{"formula": "rhombohedral hafnium diselenide", "sg": "R-3m, rhombohedral", "case": "at the lattice parameters of TiSe2", "xc": "rVV10", "DOS within ~0.2 eV of EF [states/eV per atom]": 0.168, "Fermi-surface average of vF [10⁵ m/s]": 4.681}
{"formula": "MnPtAg", "sg": "I4mm", "xc": "PBEsol+SOC", "DOS within ~0.2 eV of EF [states/eV per atom]": 0.516, "highest spin moment of any atom [μB]": 3.663, "maximum magnitude of the site-projected orbital moment [μB]": 0.040}
{"formula": "hexagonal YPt", "sg": "P6_3/mmc, hexagonal", "xc": "LDA", "DOS within ~0.2 eV of EF [states/eV per atom]": 0.419, "Fermi-surface average of vF [10⁵ m/s]": 6.544}
{"formula": "orthorhombic ordered Si0.5Ge0.125Sn0.375", "sg": "Pmm2, orthorhombic", "case": "at p = 1 GPa", "xc": "rev-vdW-DF2", "DOS within ~0.2 eV of EF [states/eV per atom]": 0.043}
{"formula": "orthorhombic ordered MoSi0.5Ge0.5", "sg": "Amm2, orthorhombic", "xc": "optB88-vdW", "DOS within ~0.2 eV of EF [states/eV per atom]": 0.591}
{"formula": "L12 TiPd3", "sg": "Pm-3m, cubic", "case": "+2% biaxial strain in (001), no Poisson relaxation", "xc": "r²SCAN", "DOS within ~0.2 eV of EF [states/eV per atom]": 0.569, "Fermi-surface average of vF [10⁵ m/s]": 2.132, "elastic strain energy [meV atom⁻¹]": 15.12, "mean in-plane stress (negative in compression) [GPa]": 7.787}
{"formula": "orthorhombic Ti2NbIr", "sg": "Ama2, orthorhombic", "xc": "AM05", "DOS within ~0.2 eV of EF [states/eV per atom]": 1.039}
{"formula": "orthorhombic ScNiC2", "sg": "Amm2, orthorhombic", "xc": "vdW-DF-C09", "DOS within ~0.2 eV of EF [states/eV per atom]": 0.370, "Fermi-surface average of vF [10⁵ m/s]": 2.997}
{"formula": "rhombohedral Ti2V2Ru", "sg": "R-3m, rhombohedral", "xc": "SCAN+rVV10", "DOS within ~0.2 eV of EF [states/eV per atom]": 1.136}
{"formula": "orthorhombic La2Cu3Ge", "sg": "Pmm2, orthorhombic", "xc": "r2SCAN+SOC", "DOS within ~0.2 eV of EF [states/eV per atom]": 0.532}
{"formula": "orthorhombic Fe5Pt", "sg": "Cmmm, orthorhombic", "xc": "rev-vdW-DF2", "DOS within ~0.2 eV of EF [states/eV per atom]": 0.674, "spin polarization around the Fermi energy [%]": -47.80, "highest spin moment of any atom [μB]": 2.666}
{"formula": "tetragonal Ca2CuN2", "sg": "I4/mmm, tetragonal", "xc": "rev-vdW-DF2", "DOS within ~0.2 eV of EF [states/eV per atom]": 0.678}
{"formula": "tetragonal Ti3Mo2Rh", "sg": "P4/mmm, tetragonal", "xc": "HSEsol+SOC", "DOS within ~0.2 eV of EF [states/eV per atom]": 0.846}
{"formula": "Cu3Ni3Sn2", "sg": "Fmmm", "case": "+3% biaxial strain in the (100) plane, other dimensions held", "xc": "GGA-PBEsol", "DOS within ~0.2 eV of EF [states/eV per atom]": 0.607, "elastic strain energy [meV atom⁻¹]": 23.06, "mean in-plane stress (negative in compression) [GPa]": 8.617}
{"formula": "ZnInSn", "sg": "P4/nmm", "xc": "rev-vdW-DF2", "DOS within ~0.2 eV of EF [states/eV per atom]": 0.406}
{"formula": "tetragonal TiCoPtAl", "sg": "I-4m2, tetragonal", "xc": "r²SCAN", "remark": "doubtful: the average over energy may be far from the value at the Fermi level itself, and can even change the other way", "DOS within ~0.2 eV of EF [states/eV per atom]": 0.328}
{"formula": "orthorhombic Co4Pt", "sg": "Immm, orthorhombic", "xc": "WC", "DOS within ~0.2 eV of EF [states/eV per atom]": 1.117, "spin polarization around the Fermi energy [%]": -68.33, "highest spin moment of any atom [μB]": 1.762}
{"formula": "monoclinic Ga4N3Sb", "sg": "Pm, monoclinic", "xc": "LDA", "DOS within ~0.2 eV of EF [states/eV per atom]": 0.185}
{"formula": "V6IrGe", "sg": "Pm-3", "xc": "HISS", "DOS within ~0.2 eV of EF [states/eV per atom]": 0.550}
{"formula": "Zn2Y", "sg": "P6/mmm", "xc": "GGA-PBEsol", "DOS within ~0.2 eV of EF [states/eV per atom]": 0.733, "Fermi-surface average of vF [10⁵ m/s]": 4.587, "modulus of rigidity (Hill average) [GPa]": 43.83, "modulus of elasticity (Hill average) [GPa]": 110.2, "elastic stiffness constant C11 [GPa]": 156.8, "elastic stiffness constant C12 [GPa]": 47.15}
{"formula": "orthorhombic TiIrCu", "sg": "Cmcm, orthorhombic", "xc": "BEEF-vdW", "DOS within ~0.2 eV of EF [states/eV per atom]": 0.442}
{"formula": "Ta2GeB", "sg": "P63/mmc", "xc": "LDA", "DOS within ~0.2 eV of EF [states/eV per atom]": 0.464}
{"formula": "cubic CrFeCoSi", "sg": "F-43m, cubic", "xc": "PBEsol+SOC", "DOS within ~0.2 eV of EF [states/eV per atom]": 0.737, "highest spin moment of any atom [μB]": 1.583, "maximum magnitude of the site-projected orbital moment [μB]": 0.027}
{"formula": "trigonal Sn2SSeTe2", "sg": "P3m1, trigonal", "xc": "r2SCAN-L", "DOS within ~0.2 eV of EF [states/eV per atom]": 0.190}
{"formula": "NiGaAs", "sg": "P4/nmm", "xc": "HSE", "DOS within ~0.2 eV of EF [states/eV per atom]": 0.308}
{"formula": "rhombohedral CaCuF6", "sg": "R-3, rhombohedral", "case": "+1.6% biaxial strain in (0001), no Poisson relaxation", "xc": "WC", "remark": "doubtful: the average over energy may be far from the value at the Fermi level itself, and can even change the other way", "DOS within ~0.2 eV of EF [states/eV per atom]": 0.661}
{"formula": "MgLaAgSi2", "sg": "I-4m2", "xc": "LDA", "DOS within ~0.2 eV of EF [states/eV per atom]": 0.457}
{"formula": "rhombohedral Na2RuBr6", "sg": "R-3, rhombohedral", "xc": "rVV10", "DOS within ~0.2 eV of EF [states/eV per atom]": 0.592, "spin polarization around the Fermi energy [%]": -99.70, "modulus of rigidity (Hill average) [GPa]": 8.82, "modulus of elasticity (Hill average) [GPa]": 23.08, "elastic stiffness constant C11 [GPa]": 34.81, "elastic stiffness constant C12 [GPa]": 15.94}
{"formula": "trigonal SrCdZn2Si2", "sg": "P-3m1, trigonal", "xc": "optB86b-vdW", "DOS within ~0.2 eV of EF [states/eV per atom]": 0.223}
{"formula": "monoclinic RuW2N3", "sg": "Cm, monoclinic", "case": "at the lattice parameters of TiW2N3", "xc": "mBEEF", "DOS within ~0.2 eV of EF [states/eV per atom]": 0.434}
{"formula": "hexagonal Ba2Zn2SiAl", "sg": "P-6m2, hexagonal", "case": "at the lattice parameters of Ba2Zn2SiSn", "xc": "r²SCAN", "DOS within ~0.2 eV of EF [states/eV per atom]": 0.560, "direction-averaged Drude plasma frequency [eV]": 3.091, "in-plane Drude plasma frequency [eV]": 3.764, "unscreened plasma frequency along c [eV]": 0.570, "⟨ρλ⟩ (orientational average) [10⁻¹⁶ Ω m²]": 26.26, "ab-plane ρ × λ [10⁻¹⁶ Ω m²]": 18.01}
{"formula": "tetragonal Ba2Zn", "sg": "I4/mmm, tetragonal", "xc": "TPSS", "DOS within ~0.2 eV of EF [states/eV per atom]": 1.052, "Fermi-surface average of vF [10⁵ m/s]": 3.995}